formula  symmetry  case  theory  remark  result
the reaction HI* → H* + I* on Al/Co-terminated CoAl(110) precovered with 3.3 I per nm²  -  0.91 nm² cell  rev-vdW-DF2  this method missed its lab check on clean surfaces' barriers; the saddle is mainly another motion than the bond's breaking; the clean surface's value is doubtful  ΔE_TS relative to the clean surface (gas-phase reference for both) -0.15 eV
alpha-Al2O3  #167  complex of Hf replacing Al and N replacing O, charge -1, spin 1/2, about C1 symmetry, nucleus: O with 4 Al at 1.85 to 1.98 Å, 3.36 Å from the atom with the most spin  HSE06  -  site-projected net spin of p character (PAW sphere) 0.004 electrons